formula  space group  system  theory  remark  result
Nb5V  C2/m  -  PET-MAD-S 1.6 (machine-learned potential)  -  V/N 17.5 A^3/atom
rhombohedral S7 Se1 Sn3 Ti1  R3m  Se(i) (q = 0), 24-site supercell  r2SCAN  doubtful  net μ_spin per cell 0.497 μB; maximum local spin moment 0.194 μB
orthorhombic Ag2 Ge1 S2 Se1  Cmc21  (100) facet, film 11.8 angstroms in thickness  PBEsol  -  electron affinity χ 4.35 eV
6H-BaFeO3  P63/mmc  neutral O vacancy (site 1 of 2), 30-atom cell  r2SCAN  -  mean radial shift ⟨Δr⟩ of the defect's first neighbours (negative if inward) 0.124 Å; displacement d_max of the most displaced host atom 0.147 Å
triclinic Pt1 S1 Se1 Te2 Ti1  P1  -  MACE-MPA-0 (machine-learned potential)  doubtful: it includes the strain energy of another functional's geometry  enthalpy of formation -0.66 eV/atom
monoclinic F1 N5 Y6  C2/m  (010) facet, film 5.2 angstroms in thickness  PBEsol  -  workfunction 2.86 eV
Hf5 In2  -  (100)-oriented film, around 13 Å thick, {211} surface in the parent cubic setting  HSEsol+SOC  -  density of states N(E) averaged over approximately EF ± 0.2 eV 0.780 states/eV per atom
monoclinic Mg1 Se8 Zr4  C2/m  Te(Se) (site 1 of 3), substitution level 1/16  PBEsol  -  density of states N(E) averaged over approximately EF ± 0.4 eV 0.376 states/eV per atom
tetragonal Co5 V4  I4/mmm  -  GAM  -  calculated VBM–CBM gap 0.00 eV
VHfNbC3  P3m1  (11-20) surface, 7.8 Å film  HSE12s  doubtful: it includes the strain energy of another functional's geometry  γ_surf 3.37 J m⁻²
monoclinic Ba1 Hf1 N4 W1  P21/m  -  PET-OMAD-S (machine-learned potential)  without LO-TO splitting  maximum zone-center phonon frequency (no LO-TO splitting) 964 cm⁻¹
SrCuGaN  P4/nmm  (100) surface, 15.0 Å film  r2SCAN  -  density of states N(E) averaged over approximately EF ± 0.2 eV 0.322 states/eV per atom
ZrTi5C6  C2/m  -  LDA  doubtful: it includes the strain energy of another functional's geometry  enthalpy of formation -0.88 eV/atom
tetragonal Ga4 Ir3 Pt1  P4/mmm  (110) facet, film 8.2 angstroms in thickness  HISS  doubtful: it includes the strain energy of another functional's geometry  γ_surf 1.82 J m⁻²
rhombohedral In2 Mn1 O6 Zn1  R3  -  PBEsol  -  maximum local spin moment 2.535 μB
monoclinic Cu2 Mg1 Se3 Si1 Te1  Cm  (010) facet, film 8.2 angstroms in thickness  PBEsol  -  ionisation energy 5.53 eV
hexagonal Ge6 Hf1 V6  P6/mmm  -  PBEsol  -  V/N 14.5 A^3/atom
trigonal Ca3 La1 Zn8  P3  V(Zn) (q = 0) (site 1 of 4), vs. pure elements, 36 atoms/cell  r²SCAN+SOC  doubtful: it includes the strain energy of another functional's geometry  E_form 1.60 eV
orthorhombic Cd1 Hg4 S2 Se3  Imm2  (100) facet, film 4.3 angstroms in thickness  PBEsol  -  calculated VBM–CBM gap 1.15 eV
GdHg  Pm-3m  (110) surface, 15.7 Å film  r2SCAN  -  net magnetization 3.94 μB per atom
orthorhombic ordered Si0.5Ge0.125Sn0.375  Pmm2  V(Si) (q = 0) (site 3 of 3), vs. pure elements, 32 atoms/cell  optB88-vdW  doubtful: it includes the strain energy of another functional's geometry  E_form 1.06 eV
monoclinic Fe1 K1 S1 Se1  P2  V(Fe) (q = 0) (site 2 of 2), 48-site supercell  r2SCAN  -  mean radial shift ⟨Δr⟩ of the defect's first neighbours (negative if inward) -0.145 Å; displacement d_max of the most displaced host atom 0.773 Å
monoclinic Hg1 Li2 S3 Sn1 Te1  Cm  -  PBEsol  -  G_VRH 14.30 GPa; E_Hill 37.92 GPa; maximum zone-centre vibrational frequency of the computational cell 384.0 cm⁻¹; νH 0.326; isotropic aggregate VP 3.415 km/s; transverse wave speed cT in a polycrystalline solid 1.736 km/s
hexagonal Hf4 N3 Zn1  P63/mmc  C(N) (site 2 of 2), substitution level 1/18  r2SCAN  -  a-axis length 3.210 Å; unit-cell edge length c 24.34 Å; average distance from the dopant site to its 6 nearest neighbors 2.238 Å; relative change in mean atomic volume 0.364 %